Calculated properties

We ran HSE06 on interstitial H near the interface of amorphous HfO2 on amorphous In3GaZn2O8 (0.2 Å into the amorphous HfO2 from interface 1, bonded to 1 O at charge +1, bonded to 1 In + 1 Zn at charge -1) (remark: one site in one model; one charge is only metastable; this method missed its lab check) and found that its (+1/-1) charge transition level above the a-In3GaZn2O8 VBM is 2.90 eV, its (+1/-1) charge transition level below the CBM of amorphous In3GaZn2O8 is -0.64 eV, its (+1/-1) charge transition level above the a-HfO2 VBM is 3.32 eV and its (+1/-1) charge transition level below the CBM of amorphous HfO2 is 2.23 eV.

When Mg on In's site with added H near the interface of amorphous Al2O3 on amorphous In3GaZn2O8 (2.4 Å into the amorphous In3GaZn2O8 from interface 1) is calculated with HISS (remark: one site in one model; the same calculation in HSE06 missed its lab check), the (+2/0) charge transition level above the a-In3GaZn2O8 VBM is 1.59 eV.